Compound  Space group  Method  Unscreened Drude ħω_p [eV]  Smallest principal Drude plasma energy ħω_p [eV]  Solar-weighted absorptance of an optically thick sample [%]  Fraction of daylight transmitted by a 10-nm-thick film [%]  Hyperbolic bandwidth [eV]  avg. Im ε_inter for λ from 800 to 2500 nm
Ti-Mn-Pt compound TiMnPt₆  #123  r2SCAN meta-GGA  4.64  4.22  37  10  0.00  36